DFT results

Q: What does r2SCAN+rVV10 on rescaled rev-vdW-DF2 geometries give for Ag replacing one Si atom in the outermost atomic layer of the Si-terminated (112) surface of tetragonal MoSi2 (remark: the same calculation in rev-vdW-DF2 missed its lab check on pure metals)?
A: The reaction energy ΔE for host + Ag(s) → Ag-substituted host + Si(s) is 0.85 eV and the segregation energy E_seg with respect to the same type of site at a depth of 4.4 Å (negative if this site is favoured) is -2.36 eV.

Q: What does BEEF-vdW on rescaled rev-vdW-DF2 geometries give for P in place of one Rh atom 0.7 Å below the stepped Rh(211) surface (remark: the same calculation in rev-vdW-DF2 missed its lab check on pure metals)?
A: The substitutional incorporation energy (P source: gaseous PH3 minus 3/2 H2, Rh sink: crystalline Rh) is -1.73 eV and the segregation energy E_seg with respect to the same type of site at a depth of 4.5 Å (negative if this site is favoured) is -1.49 eV.

Q: What does BEEF-vdW on rescaled rev-vdW-DF2 geometries give for the RuAl(100) slab containing one Al_Ru antisite defect 1.3 Å from its Al-terminated surface (remark: the same calculation in rev-vdW-DF2 missed its lab check on pure metals)?
A: The reaction energy ΔE for host + Al(s) → Al-substituted host + Ru(s) is 1.12 eV and the segregation energy E_seg with respect to the same type of site at a depth of 4.3 Å (negative if this site is favoured) is 0.94 eV.